First-principles data

gamma′-V2O5, 300 K
functional: r2SCAN
single-grain lattice thermal conductivity κl (a axis, 100 nm grain): 1.2 W/m·K
lattice contribution to the thermal conductivity along b within one grain of size 100 nm: 3.1 W/m·K
lattice thermal conductivity along the c axis within a single 100 nm grain: 1.5 W/m·K

monoclinic Ba2CoSi2O7, 300 K
functional: r²SCAN+U
single-grain lattice thermal conductivity κl (a axis, 100 nm grain): 2.5 W/m·K
lattice contribution to the thermal conductivity along b within one grain of size 100 nm: 1.6 W/m·K
lattice thermal conductivity along the c axis within a single 100 nm grain: 2.5 W/m·K

Sr4GaRuO8 (Cmmm, No. 65), 300 K
functional: r2SCAN
single-grain lattice thermal conductivity κl (a axis, 100 nm grain): 3.7 W/m·K
lattice contribution to the thermal conductivity along b within one grain of size 100 nm: 3.1 W/m·K
lattice thermal conductivity along the c axis within a single 100 nm grain: 3.6 W/m·K

YCoF5 (C2/c, No. 15), 300 K
functional: r²SCAN+U
single-grain lattice thermal conductivity κl (a axis, 100 nm grain): 3.4 W/m·K
lattice contribution to the thermal conductivity along b within one grain of size 100 nm: 1.9 W/m·K
lattice thermal conductivity along the c axis within a single 100 nm grain: 2.3 W/m·K